Computed values

| formula | system | theory | remark | segregation energy from the film's middle (negative if favorable) [eV per Y] |
|---|---|---|---|---|
| free-standing (111) slab of polar orthorhombic (Pca21) Hf$_{0.5}$Zr$_{0.5}$O$_2$ with 6 cation layers | polar axis c, Hf and Zr in alternate planes, with 1 × (OH⁻ added on the positive face and H⁺ added on the negative face), doped with 2 Y for Hf and 1 O vacancy per 45 Å² cell, dopants in the outermost cation layer at the polarization's positive face | r2SCAN on r2SCAN+rVV10 geometries | the same calculation in r2SCAN+rVV10 missed its lab check; includes a lasting rearrangement of the host; the doped film is only metastable with the dopants in the middle | -1.187 |